Calculated properties

Crystal; Space group; Method; Interband ε2 averaged over 800–2500 nm
La₂Ir₃CuSb₄; P4̄m2; DFT (r2SCAN); 25
Ti₄RuCu; P4/mmm; DFT (r2SCAN); 36
LaAgZnAl₂; I4̄m2; DFT (r2SCAN); 21
Ta₃MoMn₂; P4/mmm; DFT (r2SCAN); 27
La₂SnSi₂; P4/mbm; DFT (r2SCAN); 37
TaMnRu2; P4/mmm; DFT (r2SCAN); 29
Nd₂Tl; P6₃/mmc; DFT (r2SCAN); 29
Li₂PtSb; F4̄3m; DFT (r2SCAN); 8.1
CaPt₂ZnAl; I4̄m2; DFT (r2SCAN); 30
La₂Pt₄GaP₃; P4̄m2; DFT (r2SCAN); 22
Sc2Pt3In2; C2/m; DFT (r2SCAN); 32
Ag₂AsS₂; C2/m; DFT (r2SCAN); 3.4